Simulation summary

Crystal	Symmetry	System	Method	Shear modulus G [GPa]	Young's modulus (Y) [GPa]	lab value
CaIr4Zn2Ge2	I4/mmm	-	DFT (r2SCAN)	81	208	-
YNiPt	P63/mmc	-	DFT (r2SCAN)	37	100	-
KAgO2	Cmcm	-	DFT (r2SCAN)	16	43	-
SrMg₂As₂	P3̄m1, No. 164	spin polarisation off	DFT (r2SCAN)	40	95	-
β-YF3-type LuF₃	-	-	DFT (r2SCAN)	45	113	-
PdMoO₄	C2/c, No. 15	-	DFT (r2SCAN)	37	93	-
Li2Ni5Ga	I4/mmm	-	DFT (PBE)	54	141	-
Y₂Rh₃Ga	R3̄m, No. 166	-	DFT (r2SCAN)	51	137	-
Ti₅SnC₃S	R3m, No. 160	-	DFT (r2SCAN)	125	302	-
CsTh₂Te₆	Amm2, No. 38	-	r2SCAN+rVV10	18	45	-
PdCuAu	I4mm	-	DFT (r2SCAN)	40.5	113	-
OsB₃	P6̄m2, No. 187	-	DFT (r2SCAN)	207	513	-
RuTa3S6	P6322	-	DFT (r2SCAN)	89	214	-
LaTeI	Pnma	no spin	r2SCAN+rVV10	13	36	-
Pb₂TeO₅	C2/c, No. 15	-	DFT (r2SCAN)	35	92	-
barium monoferrite (BaFe₂S₄)	I4/m, No. 87	-	r2SCAN+rVV10	19	49	-
Ba₂ZnTeO₆	Fm3̄m, No. 225	-	DFT (r2SCAN)	60	156	-
baddeleyite (ZrO₂)	-	-	DFT (PBE)	86	223	shear modulus = 96.5 GPa (monoclinic), Young's modulus = 250 GPa (monoclinic)
TiNiSi-type LaPtSn	-	-	DFT (PBE)	33	88	-
shandite-type Ni₃Sn₂S₂	R3̄m, No. 166	-	DFT (r2SCAN)	40	103	-
PaSbTe	P4/nmm, No. 129	-	r2SCAN+rVV10	41	104	-
TaNb₃	Pm3̄n, No. 223	-	DFT (r2SCAN)	32	90	-
YCo₃B	Pm3̄m, No. 221	spin polarisation off	DFT (r2SCAN)	92	237	-
AcF₃	P6₃/m, No. 176	-	DFT (r2SCAN)	18	49	-
PO₂	Cm, No. 8	-	r2SCAN+rVV10	22	57.6	-
NaNO₃	Cc, No. 9	-	DFT (r2SCAN)	11	29	NaNO3 (nitratine, R-3c): shear modulus = 12 GPa (single crystal, 298 K, isotropic average)
BaSr₂F₆	P3̄m1, No. 164	-	DFT (r2SCAN)	30	80	-
MgCuBe	P4₁22, No. 91	-	DFT (r2SCAN)	75	179	-
LiTl₂ScCl₆	Fm3̄m, No. 225	-	r2SCAN+rVV10	17.1	44	-
TlRhTe₂	R3̄m, No. 166	spin polarisation off	DFT (r2SCAN)	20	52	-
AlF₃	P6/mmm, No. 191	-	DFT (r2SCAN)	73.9	181	-
CsNbO₃	P4mm, No. 99	-	DFT (r2SCAN)	32	84	-